DFT results

Task: estimate the HSE06 result for Sn on the Zn site (Sn$_{\mathrm{Zn}}$) in B4 zinc oxide (charge +1, spin 1/2, about C3v symmetry, nucleus: Zn with 4 O at 1.95 to 2.04 Å, 3.31 Å from the atom with the most spin, mean of 3 alike) (remark: probably depends on the cell's size).
Answer: quadrupole coupling eQVzz/h of ⁶⁷Zn 14.6 MHz, field-gradient asymmetry η 0.09, net spin on the atom (in its Voronoi cell) 0.010 electrons, net s spin on the atom (in its PAW sphere) 0.004 electrons and net p spin on the atom (in its PAW sphere) 0.001 electrons

Q: What does HSE06 give for Co on the Ga site (Co$_{\mathrm{Ga}}$) in IGZO (P2/m) (Ga and Zn ordered in rows, charge +1, spin 3/2, about Cs symmetry, nucleus: Zn with 4 O at 1.97 to 2.01 Å, 3.36 Å from the atom with the most spin, mean of 2 alike) (remark: the ground state is unsure; the sign means little, as η is near 1)?
A: The quadrupole coupling eQVzz/h of ⁶⁷Zn is 8.74 MHz and the field-gradient asymmetry η is 0.94.